Si(111) with a full layer of H, one on each top Si atom, etch step (*Si)SiH(OH)2 + H2O(g) → *SiH + SiH(OH)3(g) (H2O breaking the last Si-Si back bond), surface area of 1.15 nm² per cell | rev-vdW-DF2//r2SCAN+rVV10 (remark: not checked against measurements) | reactant adsorption energy before reaction (negative means binding) -0.39 eV | energy change of reaction, separated reactants to products after desorption -0.80 eV | reaction energy with products still adsorbed, relative to the separated reactants -1.01 eV | energy to desorb the gaseous product 0.21 eV
a-SiO$_2$ with a surface Si-CH$_3$ concentration of 4.1 × 10¹⁴ cm⁻², etch step (*O)3Si(CH3) + HF(g) + NH3(g) → (*O)2SiF(CH3) + *OH + NH3(g) (HF breaking the Si-O back bond, with NH3 as the proton's relay), initial d(Si-O) = 1.61, 1.64, 1.66 Å and d(Si-C) = 1.84 Å at the reacting Si, 1.66 Å bond broken, cell area 1.45 nm² | rev-vdW-DF2//r2SCAN+rVV10 (remark: not checked against measurements; may include the release of crowding strain; one patch of a glass that a learned potential made; one site of one small amorphous model) | ΣE(isolated products) − ΣE(isolated reactants) -1.59 eV | relative energy of the adsorbed product state (separated reactants = 0) -2.34 eV
bilayer of α-In2Se3-type Ga2S3 (fourfold side down) in AbBcA BaAcB stacking, site order: bottom to top, uppercase = anion | LDA (remark: not checked against measurements) | valence-band maximum (VBM) vs. vacuum above the slab -6.927 eV | E$_C$ − E$_{vac}$,top -6.641 eV
monoclinic hafnium dioxide (P2$_1$/c), $\mathrm{Be_{Hf}}$, charge state -2, off-site Be (interstitial–vacancy-like), free-carrier scattering neglected, defect concentration 1×10²⁰ cm⁻³ | PBEsol (partly with r2SCAN force constants) + T-matrix and Boltzmann transport (remark: the same calculation in r2SCAN missed its lab check on dopants that give free carriers; the host's anharmonic force constants fit less well than usual) | average phonon-defect relaxation rate 1/τ at 1.5 THz, mass mismatch only 0.92 ns⁻¹ | average phonon-defect relaxation rate 1/τ at 2 THz, mass mismatch only 2.7 ns⁻¹ | average phonon-defect relaxation rate 1/τ at 3 THz, mass mismatch only 14 ns⁻¹ | average phonon-defect relaxation rate 1/τ at 4 THz, mass mismatch only 39 ns⁻¹ | average phonon-defect relaxation rate 1/τ at 6 THz, mass mismatch only 52 ns⁻¹ | average phonon-defect relaxation rate 1/τ at 8 THz, mass mismatch only 15 ns⁻¹